| Formula | Case | Method | Remark | Result |
|---|---|---|---|---|
| gaseous TaO2I | name: iododioxotantalum | ωB97X-D3(BJ) | - | Ta Hirshfeld charge 0.90 e; q_Hirshfeld per O atom -0.40 e; I Hirshfeld charge -0.10 e |
| gaseous TaS⁻ | triplet, anion of: tantalum monosulfide | ωB97X-D3(BJ) | - | Ta Hirshfeld charge -0.43 e; S Hirshfeld charge -0.57 e; unpaired spin population on tantalum from Hirshfeld analysis 2.04; unpaired spin population on sulfur from Hirshfeld analysis -0.04 |
| gaseous Ta(CF3)Cl4⁻ | doublet, anion of: tetrachloro(trifluoromethyl)tantalum | ωB97X-D3(BJ) | - | Ta Hirshfeld charge 0.42 e; Hirshfeld charge q(CF₃) -0.45 e; least positive Hirshfeld partial charge among the chlorine atoms -0.35 e; most positive Hirshfeld charge on a single Cl atom -0.19 e; unpaired spin population on tantalum from Hirshfeld analysis 0.78; Hirshfeld spin population of the trifluoromethyl group 0.04 |
| gaseous Ta(NH2)⁺ | quartet, cation of: amidotantalum | ωB97X-D3(BJ) | a ground state's spin is unsure | Ta Hirshfeld charge 0.92 e; Hirshfeld charge on the NH2 ligand 0.08 e; unpaired spin population on tantalum from Hirshfeld analysis 2.97; spin population of the amido fragment from Hirshfeld analysis 0.03 |
| gaseous Ta(SH)4⁺ | singlet, cation of: tetrakis(sulfanyl)tantalum | ωB97X-D3(BJ) | - | Ta Hirshfeld charge 0.57 e; least positive Hirshfeld charge on one sulfanyl ligand 0.08 e; most positive Hirshfeld charge on one sulfanyl ligand 0.14 e |
| gaseous TaH2F⁺ | doublet, cation of: fluorodihydridotantalum | ωB97X-D3(BJ) | - | Ta Hirshfeld charge 1.18 e; q_Hirshfeld per H atom -0.05 e; F Hirshfeld charge -0.08 e; unpaired spin population on tantalum from Hirshfeld analysis 0.99; integrated spin density on each H atom (Hirshfeld partitioning) 0.01; unpaired spin population on fluorine from Hirshfeld analysis 0.00 |
| gaseous TaHCl2⁻ | quartet, anion of: dichlorohydridotantalum | ωB97X-D3(BJ) | a ground state's spin is unsure | Ta Hirshfeld charge -0.04 e; H Hirshfeld charge -0.22 e; q_Hirshfeld per Cl atom -0.37 e; unpaired spin population on tantalum from Hirshfeld analysis 2.73; unpaired spin population on hydrogen from Hirshfeld analysis 0.05; integrated spin density on each Cl atom (Hirshfeld partitioning) 0.11 |
| gaseous TaCl5(py)⁺ | doublet, cation of: pentachloro(pyridine)tantalum | ωB97X-D3(BJ) | - | Ta Hirshfeld charge 0.60 e; least positive Hirshfeld partial charge among the chlorine atoms -0.02 e; most positive Hirshfeld charge on a single Cl atom 0.05 e; Hirshfeld charge on the pyridine ligand 0.36 e; unpaired spin population on tantalum from Hirshfeld analysis 0.01; lowest Hirshfeld spin population among the chlorine atoms 0.00 |
| gaseous TaCl2(NMe2)⁺ | doublet, cation of: dichloro(dimethylamido)tantalum | ωB97X-D3(BJ) | - | Ta Hirshfeld charge 0.80 e; q_Hirshfeld per Cl atom -0.01 e; Hirshfeld charge of the dimethylamido group 0.23 e; unpaired spin population on tantalum from Hirshfeld analysis 1.00; integrated spin density on each Cl atom (Hirshfeld partitioning) 0.01; Hirshfeld spin population on the dimethylamido ligand -0.02 |
| gaseous TaCl5(AsH3)⁻ | doublet, anion of: (arsine)pentachlorotantalum | ωB97X-D3(BJ) | - | Ta Hirshfeld charge 0.32 e; least positive Hirshfeld partial charge among the chlorine atoms -0.34 e; most positive Hirshfeld charge on a single Cl atom -0.24 e; Hirshfeld charge on the arsine ligand 0.12 e; unpaired spin population on tantalum from Hirshfeld analysis 0.74; lowest Hirshfeld spin population among the chlorine atoms 0.00 |
| gaseous TaF4Cl⁻ | doublet, anion of: chlorotetrafluorotantalum | ωB97X-D3(BJ) | - | Ta Hirshfeld charge 0.61 e; least positive Hirshfeld partial charge among the fluorine atoms -0.35 e; most positive Hirshfeld charge on a single F atom -0.27 e; Cl Hirshfeld charge -0.40 e; unpaired spin population on tantalum from Hirshfeld analysis 0.80; lowest Hirshfeld spin population among the fluorine atoms 0.00 |
| gaseous TaClBr⁺ | triplet, cation of: bromochlorotantalum | ωB97X-D3(BJ) | - | Ta Hirshfeld charge 0.86 e; Cl Hirshfeld charge 0.04 e; Br Hirshfeld charge 0.10 e; unpaired spin population on tantalum from Hirshfeld analysis 1.93; unpaired spin population on chlorine from Hirshfeld analysis 0.04; unpaired spin population on bromine from Hirshfeld analysis 0.03 |